Simulation summary

crystal; symmetry; theory; result
intermetallic Rh2TiSn; I4/mmm, tetragonal; G0W0 from r²SCAN; "excited-electron lifetime at 2 eV from one-shot GW 3.6 fs; inelastic mean free path (IMFP) of 2 eV electrons from G₀W₀ 1.6 nm; inelastic mean free path (IMFP) of 5 eV electrons from G₀W₀ 1.2 nm; G0W0 hole lifetime at 2 eV 10.5 fs; G0W0 hole inelastic mean free path at 2 eV 3.07 nm"
CaSi6N8; Imm2, orthorhombic; r²SCAN; "volumetric mass density 3.03 g/cc; decomposition energy (negative if stable) 43 meV per atom; cohesive energy Ec 5.82 eV atom⁻¹"
intermetallic Sr3MgZn3; Cmcm, orthorhombic; r²SCAN; "max. atomic moment 0.03 Bohr magnetons; magnetic polarization J 0.02 T; magnitude of the spin polarization at the Fermi level 0.00 %"
intermetallic Na5Sn2; R-3m, rhombohedral; r²SCAN+rVV10; total magnetic moment per atom 0.00 μB per atom